Simulation summary

α-cristobalite SiO2(101) with 4.9 single silanols per nm², C atom (in C6H19GaHfN3O2; bonded to 3 H and N; one of 6 alike) of the adsorbed product of the step Ga-O-H* + Hf(NMe2)4 → Ga-O-Hf(NMe2)3* + HNMe2 (earlier: GaMe3 binds at O-H and loses Me as CH4, then H2O replaces the grafted group's Me with OH, releasing CH4 (twice)), coverage 0.61 per nm² by r2SCAN ΔSCF on r2SCAN+rVV10 geometries (remark: not checked against measurements; the product may have lower forms) => C 1s ΔBE (ref.: C bound to 3 H and 1 N in gaseous Hf[N(CH3)2]4) 0.20 eV, initial-state C 1s binding energy shift (vs. C bound to 3 H and N in gaseous TDMAH) 0.61 eV, electronic relaxation contribution to the carbon 1s core-electron binding energy shift relative to C bound to 3 H and N in gas-phase Hf[N(CH3)2]4 -0.41 eV